Simulation summary

formula, space group, case, method, remark, magnetic moment [μB/atom]
La2YMn4Sn4, Immm, -, HSE, not the ground state, 1.56
MoTlOCl4, C2, "nanosheet, 2L", HSE12s, -, 0.14